Crystal	Symmetry	System	Theory	Result
W3Ag2	Fmmm	+1.2% biaxial strain in the (100) plane	PBEsol	N(E) within ~0.2 eV of EF 0.547 states/eV per atom; elastic strain energy 3.141 meV/atom; average in-plane stress (σxx + σyy)/2 (tensile > 0) 2.843 GPa
TiNb₃Li₄	No. 229	-	r2SCAN	N(E) within ~0.2 eV of EF 0.499 states/eV per atom